Within r2SCAN on HSE06 geometries, a F–N defect pair (FO–NO) in periclase (MgO) (charge +1, spin 1/2, about C2 symmetry, nucleus: F with 6 Mg at 2.17 to 2.25 Å, part of the defect, 2.98 Å from the atom with the most spin) (remark: in a test radical the isotropic part was over 25% off the all-electron value) is found to have an isotropic ¹⁹F hyperfine coupling a of -15.1 MHz and an axial ¹⁹F hyperfine coupling b (A∥ = a + 2b) of 0.64 MHz.
A Nb–F defect pair (Nb_Zr–F_i) in baddeleyite (ZrO2) (charge -1, spin 1/2, about C1 symmetry, nucleus: F with 3 Zr at 2.19 to 2.40 Å and 4 O at 2.29 to 2.45 Å, part of the defect, 3.31 Å from the atom with the most spin) was studied in r2SCAN on HSE06 geometries (remark: in a test radical the isotropic part was over 25% off the all-electron value), where its isotropic ¹⁹F hyperfine coupling a equals -1.86 MHz and its axial ¹⁹F hyperfine coupling b (A∥ = a + 2b) equals 2.80 MHz.
A Cd–F defect pair (CdGa–FN) in wurtzite GaN (space group P63mc) (charge 0, spin 1/2, about C1 symmetry, nucleus: F with 2 Ga at 1.96 Å and 1 Cd at 2.36 Å, part of the defect, 2.48 Å from the atom with the most spin) was studied in HSE06 (remark: this charge is never the stable one; in a test radical the isotropic part was over 25% off the all-electron value), where its isotropic ¹⁹F hyperfine coupling a equals 1560 MHz and its axial ¹⁹F hyperfine coupling b (A∥ = a + 2b) equals 87.6 MHz.
A F–vacancy defect pair (FO–VO) in A-La2O3 (charge -2, spin 3/2, on the O site with 6 La at a mean 2.73 Å and the O site with 4 La at a mean 2.39 Å, about Cs symmetry, nucleus: F with 6 La at 2.64 to 2.96 Å and 1 O at 2.97 Å, part of the defect, 2.91 Å from the atom with the most spin) was studied in HSE06 (remark: the ground state is unsure; in a test radical the isotropic part was over 25% off the all-electron value), where its isotropic ¹⁹F hyperfine coupling a equals 27.0 MHz and its axial ¹⁹F hyperfine coupling b (A∥ = a + 2b) equals 3.49 MHz.
Within HSE06, a F–vacancy defect pair (FO–VO) in HfSiO4 (space group I41/amd) (charge 0, spin 1/2, about Cs symmetry, nucleus: F with 2 Hf at 2.06 to 2.27 Å and 1 Si at 2.35 Å, part of the defect, 2.35 Å from the atom with the most spin) (remark: this charge is never the stable one; in a test radical the isotropic part was over 25% off the all-electron value) is found to have an isotropic ¹⁹F hyperfine coupling a of 528 MHz and an axial ¹⁹F hyperfine coupling b (A∥ = a + 2b) of 52.7 MHz.